Computed values

| Formula | System | Theory | Remark | Result |
|---|---|---|---|---|
| clean β-Si3N4(0001) surface | F atom (bonded to Si of the surface; F-surface Si 1.61 Å) of reacted CF4 (split into CF2 (on N) and 2 × F (on Si)), surface coverage 0.67 nm⁻² | r²SCAN on r²SCAN+rVV10 geometries | the surface is metastable, as it has a lower form; other products may be lower | ground-state Bader charge of F -0.86 e; net Bader charge of the core-ionized fluorine atom, core-hole charge included -0.05 e; core-hole-induced increase in the adsorbate's Bader electron count (overestimates CT) 0.15 |
| clean Cu2O(111) | F atom (bonded to 2 Cu of the surface) of reacted NF3 (split into NO (with O from the slab, with no bond to the surface) and 3 × F (on Cu)), surface coverage 0.81 nm⁻² | r²SCAN on r²SCAN+rVV10 geometries | another termination may be more stable; the surface is metastable, as it has a lower form; includes a rearrangement of the slab; other products may be lower; less sure, as electrons probably drifted into a level that the hole pulls down | net Bader charge of the core-ionized fluorine atom, core-hole charge included -0.04 e; core-hole-induced increase in the adsorbate's Bader electron count (overestimates CT) 0.41 |